Simulation summary

crystal  symmetry  case  method  binding energy from the Fermi level [eV]  binding energy shift [eV]  initial state part of the shift [eV]  screening part of the shift [eV]
MoPt2-type VPt2  -  V 2p core level, reference: vanadium, in space group 229  r2SCAN  512.41  0.31  0.83  -0.52
Ti3Se4  P63/m, No. 176  Ti 2p core level, reference: titanium, in space group 194  r2SCAN  454.24  0.44  0.65  -0.21